orthorhombic ordered Na0.5Li0.5BaSb (#51) by r2SCAN+rVV10 → mh* along the heaviest direction 0.57 m0, energy separation between the highest and second-highest valence bands at the VBM k-point 0.21 eV, closest approach in energy of the next band to the lowest conduction band in the vicinity of the CBM 0.03 eV, closest approach in energy of the top valence band to the next lower band around the VBM 0.14 eV, max(⟨me*⟩, ⟨mh*⟩) 0.40 m0, contrast between electron and hole directions 7.9
orthorhombic CaSn (#65) by PBEsol → theoretical VBM–CBM gap 0.0 eV
orthorhombic IrCuB (#43) by r2SCAN → ΔHf -0.2 eV/atom
orthorhombic ordered ScHf1.5Ti3.5N6 (#65) by r2SCAN → ΔHf -1.9 eV/atom